Computed values

compound & symmetry & functional & result \\
\hline
ZnHgTe2 & P3m1 & DFT-PBEsol & polycrystalline shear modulus in the Voigt-Reuss-Hill approximation 17.12 GPa; Hill-averaged Young's modulus 45.51 GPa; elastic modulus C$_{11}$ 66.46 GPa; elastic modulus C$_{12}$ 34.67 GPa; elastic modulus C$_{13}$ 28.26 GPa; elastic modulus C$_{33}$ 85.44 GPa \\
rhombohedral perovskite potassium niobate & - & DFT-PBE & polycrystalline shear modulus in the Voigt-Reuss-Hill approximation 31.73 GPa; Hill-averaged Young's modulus 86.09 GPa; isotropic Poisson ratio (VRH) 0.357; polycrystalline longitudinal elastic wave velocity v$_{l}$ 5.650 km s⁻¹; S-wave velocity of the polycrystalline material 2.668 km s⁻¹; Debye temperature from elastic wave velocities 376.2 K \\